First-principles data

formula	case	functional	remark	result
reaction Mo(N(CH3)2)4* → Mo(CH3NCH2)(N(CH3)2)3* + H* on Si-terminated tetragonal MoSi2(112)	-	r2SCAN+rVV10//rev-vdW-DF2	the same calculation in rev-vdW-DF2 missed its lab check	energy of the activated complex relative to the reactant in the gas phase -2.22 eV
HCOOH* → CHOH* + O* step on the (10-15) facet of Ru precovered with 0.6 p-cymene per nm²	1.69 nm² cell, cymene: p-cymene	r2SCAN+rVV10//rev-vdW-DF2	the same calculation in rev-vdW-DF2 missed its lab check on clean surfaces' barriers; the barrier may be far too high, as the path may not begin at the reactant's lowest pose; the search may have missed a lower arrangement of the layer; any barrier to entering the layer is left out	energy of the activated complex relative to the reactant in the gas phase -0.64 eV
the reaction HCOOH* → HCOO* + H* on Mo(110) precovered with 2.7 CH2CHCH2 per nm²	1.12 nm² cell	r2SCAN+rVV10//rev-vdW-DF2	the same calculation in rev-vdW-DF2 missed its lab check on clean surfaces' barriers; any barrier to entering the layer is left out; further bonds break past the saddle	energy of the activated complex relative to the reactant in the gas phase -1.33 eV
Si2Cl6* → 2 SiCl3* on Cl-precovered, Si-terminated TaSi2(10-12) (7.9 Cl nm⁻²)	lateral cell area: 1.53 nm²	optB88-vdW//rev-vdW-DF2	the same calculation in rev-vdW-DF2 missed its lab check on clean surfaces' barriers; the barrier may be too high, as the path starts above the reactants' lowest state; the surface itself rearranges; counts from the reactant's rearranged layer; the top may be too high, as its layer is in a higher form than the reactant's; may include a further rebuilding of the surface; DFT didn't follow the whole path	energy of the activated complex relative to the reactant in the gas phase 2.06 eV; difference in gas-referenced transition-state energy between the covered and clean surfaces (covered − clean) 2.07 eV
the reaction NiCp(NO)* → Ni(NO)* + (Cp)* on Ni/Si-terminated NiSi(111) precovered with 4.3 I per nm²	1.16 nm² cell	optB88-vdW//rev-vdW-DF2	the same calculation in rev-vdW-DF2 missed its lab check on clean surfaces' barriers; the saddle has no imaginary mode on a rigid slab; the layer rearranges into a higher form than its reference, and a lower one may exist; DFT didn't follow the whole path; the saddle is mainly another motion than the bond's breaking; further bonds break past the saddle	energy of the activated complex relative to the reactant in the gas phase -0.55 eV; difference in gas-referenced transition-state energy between the covered and clean surfaces (covered − clean) 1.13 eV
reaction chd* → cyclo[CH2CHCHCHCHCH]* + H* on Ir(111) precovered with 1.9 (Cp) per nm²	1.61 nm² cell, chd: 1,3-cyclohexadiene	rev-vdW-DF2	this method missed its lab check on clean surfaces' barriers; the layer has a lower arrangement that the search missed; any barrier to entering the layer is left out	energy of the activated complex relative to the reactant in the gas phase -1.55 eV
formation of CoCl* and Cl* from CoCl2* on the Al/Co-terminated CoAl(110) slab at an initial coverage of 17.6 Co* per nm²	lateral cell area: 0.91 nm²	optB88-vdW//rev-vdW-DF2	the same calculation in rev-vdW-DF2 missed its lab check on clean surfaces' barriers; the barrier may be too high, as the path starts above the reactants' lowest state	energy of the activated complex relative to the reactant in the gas phase -3.47 eV
ScI3* → ScI2* + I* on Al/Sc-terminated Al3Sc(111) with 3.4 preadsorbed CH3CH(CH2)CH3 per nm²	lateral cell area: 1.16 nm²	RPBE//rev-vdW-DF2	the barrier may be too high, as the path starts above the reactants' lowest state; the saddle has no imaginary mode on a rigid slab; the layer rearranges into a higher form than its reference, and a lower one may exist; any barrier to entering the layer is left out	energy of the activated complex relative to the reactant in the gas phase 1.88 eV